Simulation summary

According to DFT-PBEsol, Nb<sub>3</sub>CN<sub>2</sub> (P6<sub>3</sub>/mcm, No. 193) (compare: mixture) has a GGA-PBEsol atomic volume of 10.59 Å^3/atom and a PBEsol formation energy of -1.081 eV atom⁻¹.
At the DFT-r2SCAN level, LiMoF<sub>4</sub> (lithium molybdenum fluoride) (I4<sub>1</sub>md, No. 109) shows an E<sub>f</sub> of -2.79 eV atom⁻¹.
At the r2SCAN+rVV10 level, K2CoAs2 (Cmcm) shows a theoretical density of 3.81 g/cc, a cohesive energy of 2.89 eV atom⁻¹ and a density of states at the Fermi level of 0.277 per eV per atom.
According to r2SCAN+U, KCoO<sub>2</sub> (potassium cobalt oxide) (P4<sub>1</sub>2<sub>1</sub>2, No. 92) has a maximum altermagnetic spin splitting of 0.27 eV, an average AM spin splitting of 0.039 eV and an E(lowest non-altermagnetic order) − E(lowest altermagnetic order) of 50.8 meV per magnetic atom.